Calculated properties

In5AlN6 [P3m1], +0.75% biaxial strain in the (0001) plane; PBE; volume: 15.2 Å³ per atom